DFT results

| compound | space group | method | volume [Å3/atom] |
|---|---|---|---|
| Rb3Mn2Br7 | I4/mmm | r2SCAN meta-GGA | 32.9 |
| NaMnP | P4/nmm | r2SCAN meta-GGA | 19.5 |